Computed values

* Sb substituted for Si at the (211) twin boundary of C11b-type WSi₂, Si substitutional site, 1.2 Å off the boundary plane, 1 solute/0.85 nm²: r²SCAN (remark: not checked against measurements) E_seg relative to a substitutional site in bulk WSi₂ (negative if bound) -0.40 eV